Computed values

PBEsol predicts that In-vacancy-assisted migration of In-site Y in zinc blende InP (path: the lowest for long-range travel, charge -3) (remark: a rival form or path lies close; the same calculation in r2SCAN missed its lab check) has a volume of migration, defined as +∂E_m/∂p of -0.1 Å3, a lowest slope of migration energy vs. tensile biaxial strain in the (001) plane among hop orientations of -42 meV/%, a rate of change of the diffusion barrier with equibiaxial tensile strain in the (001) plane, highest value over orientations of 71 meV/%, a minimum strain derivative of the migration barrier over orientations, uniaxial stress along [110] (tensile strain positive) of -28 meV/% and a maximum strain derivative of the migration barrier over orientations, uniaxial stress along [110] (tensile strain positive) of 71 meV/%. HSE06 predicts that Ga migration by the interstitial mechanism in θ-Al2O3 (space group C2/m) (path: the lowest for long-range travel along one line, charge +3) (remark: a rival form or path lies close; not checked against measurements) has a volume of migration, defined as +∂E_m/∂p of -0.7 Å3, a ∂E_m/∂ε_biax in the (001) plane, tensile strain positive of -42 meV/% and a strain derivative of the migration barrier for uniaxial stress along [100] (tensile strain positive) of 17 meV/%. DD-r²SCAN predicts that Co interstitial migration in HfSiO₄ (space group No. 141) (path: the lowest for long-range travel along one line, charge 0) (remark: a rival form or path lies close; not checked against measurements) has a volume of migration, defined as +∂E_m/∂p of 0.7 Å3. RPBE predicts that Sn migration by the vacancy mechanism in Nb (space group Im-3m) (path: the lowest for long-range travel, on Nb's site, paired with a vacancy of Nb) (remark: a rival form or path lies close; an unconfirmed saddle; the same calculation in PBEsol missed its lab check) has a volume of migration, defined as +∂E_m/∂p of 0.5 Å3, a lowest slope of migration energy vs. tensile biaxial strain in the (110) plane among hop orientations of -75 meV/%, a rate of change of the diffusion barrier with equibiaxial tensile strain in the (110) plane, highest value over orientations of 51 meV/%, a minimum strain derivative of the migration barrier over orientations, uniaxial stress along [100] (tensile strain positive) of -26 meV/% and a maximum strain derivative of the migration barrier over orientations, uniaxial stress along [100] (tensile strain positive) of 11 meV/%. r²SCAN gives P migration by the interstitial mechanism in rhombohedral LaAlO3 (space group R-3c) (path: the lowest for long-range travel, charge -1) (remark: rough, as the host's stress is far from linear; depends on the cell's size; a rival form or path lies close; not checked against measurements) a volume of migration, defined as +∂E_m/∂p of 6.1 Å3, a ∂E_m/∂ε_biax in the (001) plane, tensile strain positive of -121 meV/%, a minimum strain derivative of the migration barrier over orientations, uniaxial stress along [100] (tensile strain positive) of -65 meV/% and a maximum strain derivative of the migration barrier over orientations, uniaxial stress along [100] (tensile strain positive) of -7 meV/%. PBEsol gives Pt-vacancy-assisted migration of Pt-site Au in Pt (space group No. 225) (path: the lowest for long-range travel) (remark: a rival form or path lies close; this method missed its lab check) a volume of migration, defined as +∂E_m/∂p of 2.5 Å3, a lowest slope of migration energy vs. tensile biaxial strain in the (111) plane among hop orientations of -57 meV/%, a rate of change of the diffusion barrier with equibiaxial tensile strain in the (111) plane, highest value over orientations of -12 meV/%, a minimum strain derivative of the migration barrier over orientations, uniaxial stress along [100] (tensile strain positive) of -101 meV/% and a maximum strain derivative of the migration barrier over orientations, uniaxial stress along [100] (tensile strain positive) of 50 meV/%. PBEsol predicts that Pt interstitial migration in cubic GaAs (path: the lowest for long-range travel, charge 0) (remark: the same calculation in r2SCAN missed its lab check) has a volume of migration, defined as +∂E_m/∂p of -1.8 Å3, a lowest slope of migration energy vs. tensile biaxial strain in the (001) plane among hop orientations of 4 meV/%, a rate of change of the diffusion barrier with equibiaxial tensile strain in the (001) plane, highest value over orientations of 19 meV/%, a minimum strain derivative of the migration barrier over orientations, uniaxial stress along [110] (tensile strain positive) of -9 meV/% and a maximum strain derivative of the migration barrier over orientations, uniaxial stress along [110] (tensile strain positive) of 27 meV/%. HSE06 predicts that Al-vacancy-assisted migration of Al-site Zn in zinc blende AlAs (path: the lowest for long-range travel, charge -4) (remark: the pair may not be bound; a rival form or path lies close; not checked against measurements) has a volume of migration, defined as +∂E_m/∂p of -0.9 Å3, a lowest slope of migration energy vs. tensile biaxial strain in the (001) plane among hop orientations of -38 meV/%, a rate of change of the diffusion barrier with equibiaxial tensile strain in the (001) plane, highest value over orientations of 88 meV/%, a minimum strain derivative of the migration barrier over orientations, uniaxial stress along [110] (tensile strain positive) of -23 meV/% and a maximum strain derivative of the migration barrier over orientations, uniaxial stress along [110] (tensile strain positive) of 53 meV/%. r²SCAN predicts that Ag-vacancy-assisted migration of Ag-site Al in Ag (space group No. 225) (path: the lowest for long-range travel) (remark: a rival form or path lies close; the same calculation in PBEsol missed its lab check) has a volume of migration, defined as +∂E_m/∂p of 2.6 Å3, a lowest slope of migration energy vs. tensile biaxial strain in the (111) plane among hop orientations of -21 meV/%, a rate of change of the diffusion barrier with equibiaxial tensile strain in the (111) plane, highest value over orientations of -9 meV/%, a minimum strain derivative of the migration barrier over orientations, uniaxial stress along [100] (tensile strain positive) of -45 meV/% and a maximum strain derivative of the migration barrier over orientations, uniaxial stress along [100] (tensile strain positive) of 19 meV/%. PBEsol predicts that B migration by the vacancy mechanism in rock-salt TaC (space group Fm-3m) (path: the lowest for long-range travel, on C's site, paired with a vacancy of C) (remark: a rival form or path lies close; not checked against measurements) has a volume of migration, defined as +∂E_m/∂p of 3.9 Å3, a lowest slope of migration energy vs. tensile biaxial strain in the (001) plane among hop orientations of -212 meV/%, a rate of change of the diffusion barrier with equibiaxial tensile strain in the (001) plane, highest value over orientations of -60 meV/%, a minimum strain derivative of the migration barrier over orientations, uniaxial stress along [100] (tensile strain positive) of -126 meV/% and a maximum strain derivative of the migration barrier over orientations, uniaxial stress along [100] (tensile strain positive) of 4 meV/%. r²SCAN gives S migration by the vacancy mechanism in θ-TaN (space group P-6m2) (path: the lowest for long-range travel within one plane, on N's site, paired with a vacancy of N) (remark: a rival form or path lies close; not checked against measurements) a volume of migration, defined as +∂E_m/∂p of 2.5 Å3, a ∂E_m/∂ε_biax in the (001) plane, tensile strain positive of -64 meV/%, a minimum strain derivative of the migration barrier over orientations, uniaxial stress along [100] (tensile strain positive) of -60 meV/% and a maximum strain derivative of the migration barrier over orientations, uniaxial stress along [100] (tensile strain positive) of 52 meV/%. HSE06 predicts that Y-vacancy-assisted migration of Y-site Be in cubic Y₂O₃ (space group No. 206) (path: the lowest for long-range travel, charge -4) (remark: the pair may not be bound; a rival form or path lies close; not checked against measurements) has a volume of migration, defined as +∂E_m/∂p of 3.3 Å3, a lowest slope of migration energy vs. tensile biaxial strain in the (001) plane among hop orientations of -159 meV/%, a rate of change of the diffusion barrier with equibiaxial tensile strain in the (001) plane, highest value over orientations of 85 meV/%, a minimum strain derivative of the migration barrier over orientations, uniaxial stress along [110] (tensile strain positive) of -108 meV/% and a maximum strain derivative of the migration barrier over orientations, uniaxial stress along [110] (tensile strain positive) of 51 meV/%. HSE06 gives Co interstitial migration in monoclinic ZrO₂ (space group No. 14) (path: the lowest for long-range travel along one line, charge +2) (remark: a change of spin could lower the barrier; a rival form or path lies close; not checked against measurements) a volume of migration, defined as +∂E_m/∂p of 6.6 Å3. r²SCAN gives Ru interstitial migration in wurtzite BeO (space group No. 186) (path: the lowest for long-range travel within one plane, charge +1) (remark: a rival form or path lies close; not checked against measurements) a volume of migration, defined as +∂E_m/∂p of -0.8 Å3. r²SCAN gives Zr-vacancy-assisted migration of Zr-site Ni in rock salt ZrN (path: the lowest for long-range travel) (remark: a rival form or path lies close; not checked against measurements) a volume of migration, defined as +∂E_m/∂p of 5.0 Å3, a lowest slope of migration energy vs. tensile biaxial strain in the (001) plane among hop orientations of -152 meV/%, a rate of change of the diffusion barrier with equibiaxial tensile strain in the (001) plane, highest value over orientations of -111 meV/%, a minimum strain derivative of the migration barrier over orientations, uniaxial stress along [100] (tensile strain positive) of -69 meV/% and a maximum strain derivative of the migration barrier over orientations, uniaxial stress along [100] (tensile strain positive) of -35 meV/%. r²SCAN predicts that Au-vacancy-assisted migration of Au-site Nb in face-centered cubic Au (path: the lowest for long-range travel) (remark: the same calculation in PBEsol missed its lab check) has a volume of migration, defined as +∂E_m/∂p of 3.7 Å3, a lowest slope of migration energy vs. tensile biaxial strain in the (111) plane among hop orientations of -24 meV/%, a rate of change of the diffusion barrier with equibiaxial tensile strain in the (111) plane, highest value over orientations of -14 meV/%, a minimum strain derivative of the migration barrier over orientations, uniaxial stress along [100] (tensile strain positive) of -68 meV/% and a maximum strain derivative of the migration barrier over orientations, uniaxial stress along [100] (tensile strain positive) of 30 meV/%.